crystal & symmetry & case & functional & remark & charge-state +2 relaxation volume, Fermi level pinned to the valence band edge [Å³] & defect relaxation volume in charge state +2 at EF = E_CBM [Å³] & strain derivative of the defect formation energy, dE_f/dε, for biaxial tension in the (001) plane, q = +2, EF at the VBM [meV/%] & formation energy strain slope, uniaxial tension ∥ [100], q = +2, EF − E_VBM = 0 [meV/%] \\
\hline
monoclinic hafnium oxide & P2_1/c, monoclinic & W_{i} defect, in its lowest form at each charge & r2SCAN & not checked against measurements & 13.9 & 15.7 & -156 & -21 \\